Calculated properties

Q: What does DFT-PBE give for tin carbide (SnC) in R3m, #160?
A: The computed smallest direct gap is 0.691 eV.